{"compound": "α-cristobalite SiO2(101) with 4.9 single silanols per nm²", "system": "band of the O-H stretch of hydrogen-bonded OH bonded to Si (one mode per cell) at the reacting site before the step O-HfCl(OH)2* + H2O → O-Hf(OH)3* + HCl (earlier: HfCl4 binds at O-H and loses Cl as HCl, then H2O replaces the grafted group's Cl with OH, releasing HCl (twice)), 1.6 nm² cell", "method": "r2SCAN+rVV10", "remark": "not checked against measurements", "surface-normal component of the infrared intensity per cell [km/mol]": 180}